DFT results

ordered Ga0.125Al0.875N (No. 8), lead atom occupying a gallium lattice site, alloy with ordered site occupancies by HSE06 -> distance from the Pb atom to its nearest neighbour, N (charge +1) 2.09 Å, displacement of the Pb atom from the lattice site (charge +1) 0.01 Å, distance from the Pb atom to its nearest neighbour, N (charge 0) 2.19 Å, displacement of the Pb atom from the lattice site (charge 0) 0.04 Å, distance from the Pb atom to its nearest neighbour, N (charge -1) 2.25 Å, displacement of the Pb atom from the lattice site (charge -1) 0.13 Å